| compound | case | theory | remark | result |
|---|---|---|---|---|
| vanadium on W's site in free-standing monolayer WSe2 (2H) under 2% biaxial compression | - | r2SCAN+rVV10 | a lower bound, as the guest's own compounds aren't counted; not checked against measurements | formation energy in charge state 0, W-rich conditions, with V in equilibrium with bcc V -0.31 eV; formation energy in charge state 0, Se-rich conditions, with V in equilibrium with bcc V -1.89 eV |
| SiH₄ adsorbed on bare tetragonal SrTiO₃(001) with SrO termination | undissociated, 0.83 molecules/nm² | r2SCAN+rVV10 | not checked against measurements; the real surface's reconstruction is left out | adsorption energy, defined as E(adsorbate/surface) − E(surface) − E(free adsorbate) -1.32 eV |
| AlMe3 adsorbed on GaN(0001), with OH on three in four of the top Ga atoms and H2O on the rest | undissociated, 0.95 molecules/nm² | r2SCAN+rVV10 | the slab has an unscreened polarization field; the surface is metastable, as it has a lower form; at best metastable, as a reacted form is lower in r2SCAN+rVV10 | shortest Al(adsorbate)-O(surface) bond length 1.91 Å; largest-magnitude change in Al-C bond length on adsorption (signed) 0.043 Å |
| SiCl₂CH₃_ads on ruthenium (0001) | - | RPBE//rev-vdW-DF2 | the same calculation in rev-vdW-DF2 missed its lab check | reaction energy of formation from gaseous CH₄, SiH₄, HCl and H₂ -2.02 eV |